Calculated properties

Formula & Symmetry & Functional & Remark & Result \\
\hline
AlAsSe4 & C2/c & r2SCAN+rVV10 shifted to the HSE06 gap & - & calculated absorption onset relative to the band gap 0.33 eV; threshold energy for direct absorption of 10 per micrometer 2.41 eV; α$_{dir}$(589 nm) 2.0 per μm; photovoltaic efficiency limit of a 0.5 μm film from direct optical transitions 20.8 % \\
orthorhombic PbCd$_{2}$Rb$_{4}$Ge & Amm2 & r2SCAN shifted to the HSE06 gap & - & calculated absorption onset relative to the band gap 0.35 eV; threshold energy for direct absorption of 10 per micrometer 1.60 eV; α$_{dir}$(589 nm) 49 per μm; photovoltaic efficiency limit of a 0.5 μm film from direct optical transitions 11.1 % \\
tetragonal WMnZnO$_{6}$ & P4$_{2}$nm & r2SCAN+U shifted to the HSE06 gap & - & calculated absorption onset relative to the band gap 0.28 eV; threshold energy for direct absorption of 10 per micrometer 3.30 eV; α$_{dir}$(589 nm) 0.00 per μm; photovoltaic efficiency limit of a 0.5 μm film from direct optical transitions 6.9 % \\
VO2 & I4/m & r2SCAN+U shifted to the HSE06 gap & - & calculated absorption onset relative to the band gap 0.34 eV; threshold energy for direct absorption of 10 per micrometer 2.84 eV; α$_{dir}$(589 nm) 0.00 per μm; photovoltaic efficiency limit of a 0.5 μm film from direct optical transitions 8.9 % \\
tetragonal GaZn$_{2}$AgS$_{4}$ & I-42m & r2SCAN shifted to the HSE06 gap & - & calculated absorption onset relative to the band gap 0.06 eV; threshold energy for direct absorption of 10 per micrometer 3.98 eV; α$_{dir}$(589 nm) 0.00 per μm; photovoltaic efficiency limit of a 0.5 μm film from direct optical transitions 7.3 % \\
monoclinic NpAuAg$_{2}$O$_{6}$ & C2/m & r2SCAN shifted to the HSE06 gap & - & calculated absorption onset relative to the band gap 0.21 eV; threshold energy for direct absorption of 10 per micrometer 1.83 eV; α$_{dir}$(589 nm) 13 per μm; photovoltaic efficiency limit of a 0.5 μm film from direct optical transitions 25.3 % \\
AgGaSeS & Cc & r2SCAN shifted to the HSE06 gap & - & calculated absorption onset relative to the band gap 0.14 eV; threshold energy for direct absorption of 10 per micrometer 3.10 eV; α$_{dir}$(589 nm) 1.7 per μm; photovoltaic efficiency limit of a 0.5 μm film from direct optical transitions 22.5 % \\
monoclinic ErSmTl$_{2}$S$_{4}$ & P2/m & r2SCAN+rVV10 shifted to the HSE06 gap & 4f levels left out & calculated absorption onset relative to the band gap 1.16 eV; threshold energy for direct absorption of 10 per micrometer 3.72 eV; α$_{dir}$(589 nm) 0.00 per μm; photovoltaic efficiency limit of a 0.5 μm film from direct optical transitions 2.5 % \\
CaIn2As2 & P63/mmc & r2SCAN+rVV10 shifted to the HSE06 gap & - & calculated absorption onset relative to the band gap 0.28 eV; threshold energy for direct absorption of 10 per micrometer 2.39 eV; α$_{dir}$(589 nm) 6.6 per μm; photovoltaic efficiency limit of a 0.5 μm film from direct optical transitions 14.2 % \\
Sb2O2Se & I4/mmm & r2SCAN shifted to the HSE06 gap & - & calculated absorption onset relative to the band gap 0.96 eV; threshold energy for direct absorption of 10 per micrometer 1.79 eV; α$_{dir}$(589 nm) 16 per μm; photovoltaic efficiency limit of a 0.5 μm film from direct optical transitions 7.4 % \\
LiHgI3 & Cmc21 & r2SCAN+rVV10 shifted to the HSE06 gap & - & calculated absorption onset relative to the band gap 0.03 eV; threshold energy for direct absorption of 10 per micrometer 3.22 eV; α$_{dir}$(589 nm) 0.00 per μm; photovoltaic efficiency limit of a 0.5 μm film from direct optical transitions 7.9 % \\
monoclinic Zn$_{2}$CaSrAs$_{3}$ & C2/m & r2SCAN shifted to the HSE06 gap & - & calculated absorption onset relative to the band gap 0.50 eV; threshold energy for direct absorption of 10 per micrometer 1.86 eV; α$_{dir}$(589 nm) 15 per μm; photovoltaic efficiency limit of a 0.5 μm film from direct optical transitions 20.1 % \\
monoclinic C$_{18}$H$_{8}$N$_{2}$ & P2$_{1}$/c & r2SCAN+rVV10 shifted to the HSE06 gap & - & calculated absorption onset relative to the band gap 0.01 eV; threshold energy for direct absorption of 10 per micrometer 2.68 eV; α$_{dir}$(589 nm) 0.00 per μm; photovoltaic efficiency limit of a 0.5 μm film from direct optical transitions 9.2 % \\
monoclinic UY$_{2}$Rb$_{2}$Te$_{6}$ & C2/m & r2SCAN+rVV10 shifted to the HSE06 gap & - & calculated absorption onset relative to the band gap 0.56 eV; threshold energy for direct absorption of 10 per micrometer 2.64 eV; α$_{dir}$(589 nm) 0.70 per μm; photovoltaic efficiency limit of a 0.5 μm film from direct optical transitions 12.7 % \\
triclinic TaKSiS$_{5}$ & P-1 & r2SCAN shifted to the HSE06 gap & - & calculated absorption onset relative to the band gap 0.00 eV; threshold energy for direct absorption of 10 per micrometer 1.83 eV; α$_{dir}$(589 nm) 12 per μm; photovoltaic efficiency limit of a 0.5 μm film from direct optical transitions 30.2 % \\
K2Fe(AsO4)2 & P-3 & r2SCAN+U shifted to the HSE06 gap & - & calculated absorption onset relative to the band gap 0.01 eV; threshold energy for direct absorption of 10 per micrometer 1.94 eV; photovoltaic efficiency limit of a 0.5 μm film from direct optical transitions 23.3 % \\